Simulation summary

| compound | space group | case | functional | result |
|---|---|---|---|---|
| C (carbon) | #227 | substitutional Ni, charge -2, spin 1, about C3v symmetry, nucleus: C with 3 C at 1.48 Å and 1 Ni at 1.77 Å, 1.77 Å from the atom with the most spin | HSE06 | isotropic ¹³C hyperfine coupling a -6.18 MHz; axial ¹³C hyperfine coupling b (A∥ = a + 2b) 0.96 MHz; net spin on the atom (in its Voronoi cell) 0.013 electrons; net s spin on the atom (in its PAW sphere) -0.002 electrons; net p spin on the atom (in its PAW sphere) -0.003 electrons |
| 4H-silicon carbide | - | complex formed by vanadium at the Si position and B at the Si position, 4H polytype, charge -1, spin 1/2, on the hexagonal site of Si and the quasi-cubic site of Si, about C1 symmetry, nucleus: C with 1 B at 1.73 Å, 2 Si at 1.87 to 1.88 Å and 1 V at 1.95 Å, 1.95 Å from the atom with the most spin | PBEsol on HSE06 geometries | isotropic ¹³C hyperfine coupling a -13.3 MHz; axial ¹³C hyperfine coupling b (A∥ = a + 2b) 1.53 MHz; net spin on the atom (in its Voronoi cell) -0.010 electrons |